First-principles data

Compound & Space group & System & Functional & Remark & Result \\
\hline
BaMg$_{2}$Cu$_{2}$ & I4/mmm, No. 139 & same cell size and shape as CaMg$_{2}$Cu$_{2}$ & GGA-PBEsol & - & average DOS within approximately ±0.2 eV of the Fermi level 0.521 states/eV per atom \\
L12 CrPd$_{3}$ & - & - & r²SCAN+SOC & not the ground state & average DOS within approximately ±0.2 eV of the Fermi level 1.370 states/eV per atom; max. atomic spin moment m$_{s}$ 3.460 Bohr magnetons; magnitude of the largest atomic orbital magnetic moment 0.041 Bohr magnetons \\
Pt6SiGe3 & C2/m & +1.6% uniaxial strain along [100], other dimensions held & LDA & - & average DOS within approximately ±0.2 eV of the Fermi level 0.386 states/eV per atom \\
Pt$_{5}$InGa & P4/mmm, No. 123 & - & SCAN & - & average DOS within approximately ±0.2 eV of the Fermi level 0.628 states/eV per atom \\
CuInSb & P4/nmm, No. 129 & - & HSE & - & average DOS within approximately ±0.2 eV of the Fermi level 0.384 states/eV per atom \\
ScZrAl$_{4}$ & F$\bar{4}$3m, No. 216 & same cell size and shape as ScZrGa$_{4}$ & r²SCAN & - & average DOS within approximately ±0.2 eV of the Fermi level 0.348 states/eV per atom; orientationally averaged unscreened plasma frequency 2.820 eV; orientation-averaged ρλ product 25.70 10⁻¹⁶ Ω m² \\
LaMn$_{2}$Si$_{2}$ & I4/mmm, No. 139 & - & r²SCAN & - & average DOS within approximately ±0.2 eV of the Fermi level 0.641 states/eV per atom; spin polarisation of the electronic states near the Fermi level -45.12 % \\
Pt$_{6}$ZnSb & Fm$\bar{3}$m, No. 225 & - & r²SCAN+SOC & - & average DOS within approximately ±0.2 eV of the Fermi level 0.503 states/eV per atom \\
Ba$_{2}$Bi$_{3}$ & Immm, No. 71 & +2% (001) biaxial strain & v2-sregTM & - & average DOS within approximately ±0.2 eV of the Fermi level 0.487 states/eV per atom \\
Au$_{2}$Cu$_{2}$SnSb & I4mm, No. 107 & +2% (001) biaxial strain & LDA & - & average DOS within approximately ±0.2 eV of the Fermi level 0.296 states/eV per atom \\
ordered SnS$_{1.5}$Te$_{0.5}$ & Pm, No. 6 & - & rev-vdW-DF2 & - & average DOS within approximately ±0.2 eV of the Fermi level 0.222 states/eV per atom \\
Sc$_{4}$In$_{2}$O & I4/mmm, No. 139 & - & SOGGA & - & average DOS within approximately ±0.2 eV of the Fermi level 0.537 states/eV per atom \\
Ta$_{2}$Se & P4/nmm, No. 129 & +2% (001) biaxial strain & LDA & - & average DOS within approximately ±0.2 eV of the Fermi level 0.506 states/eV per atom; energy relative to the unstrained structure 15.29 meV atom⁻¹; mean in-plane stress (negative in compression) 7.195 GPa \\
PbTe3 & P4/mmm & on the lattice of SnTe3 & SCAN & doubtful: the k-mesh, or the interpolation on it, may be too coarse & average DOS within approximately ±0.2 eV of the Fermi level 0.392 states/eV per atom; mean Fermi velocity ⟨v$_{F}$⟩ 11.63 10⁵ m/s \\
Ti3ZnN & P63/mmc & - & r²SCAN & - & average DOS within approximately ±0.2 eV of the Fermi level 0.366 states/eV per atom \\
YAu$_{2}$Mg$_{2}$ & I4/mmm, No. 139 & - & GGA-PBEsol & - & average DOS within approximately ±0.2 eV of the Fermi level 0.517 states/eV per atom; c$_{11}$ 80.76 GPa; c$_{12}$ 82.69 GPa; c$_{13}$ 66.53 GPa; c$_{33}$ 142.7 GPa; c$_{44}$ 24.70 GPa \\
Ti$_{2}$TaMo$_{3}$ & Cmmm, No. 65 & -1% strain applied along the [100] axis & LDA & - & average DOS within approximately ±0.2 eV of the Fermi level 1.409 states/eV per atom; energy relative to the unstrained structure 0.360 meV atom⁻¹; uniaxial stress (+ tensile, − compressive) -0.665 GPa \\
CdLaSn & P6$_{3}$/mmc, No. 194 & - & PBEsol+SOC & - & average DOS within approximately ±0.2 eV of the Fermi level 0.694 states/eV per atom \\
Sn$_{2}$SiC & P3m1, No. 156 & +2% strain applied along the [0001] axis & rSCAN & - & average DOS within approximately ±0.2 eV of the Fermi level 0.174 states/eV per atom; mean Fermi velocity ⟨v$_{F}$⟩ 3.623 10⁵ m/s \\
BaTi2Ir2 & I4/mmm & - & LDA (VWN) & - & average DOS within approximately ±0.2 eV of the Fermi level 1.031 states/eV per atom \\
NiAu$_{7}$ & Fm$\bar{3}$m, No. 225 & - & SCAN & - & average DOS within approximately ±0.2 eV of the Fermi level 0.395 states/eV per atom \\
CaPdZnGa$_{2}$ & I$\bar{4}$m2, No. 119 & - & HSE & - & average DOS within approximately ±0.2 eV of the Fermi level 0.408 states/eV per atom \\
Pd2In3 & P-3m1 & +2% uniaxial strain along [11-20] & r²SCAN & - & average DOS within approximately ±0.2 eV of the Fermi level 0.284 states/eV per atom; energy relative to the unstrained structure 2.353 meV atom⁻¹; uniaxial stress (+ tensile, − compressive) 1.824 GPa \\
VCo3Al2 & P4/mmm & on the lattice of VCo3Ga2 & r²SCAN & - & average DOS within approximately ±0.2 eV of the Fermi level 0.583 states/eV per atom \\